Calculated properties

Crystal  System  Theory  IAO charge on the leaving Si [e]  Wiberg bond index (WBI) for the new Si-O bond
third intermediate in the aqueous oxidation of the Si-Si bond of SiF3-SiH3 (a cluster model of silicon) by HO2⁻  3 further explicit waters, etchant at 1 mol/L, multistep oxidation; at this point: adduct  ωB97M-V/SMD//B3LYP-D4  0.27  0.55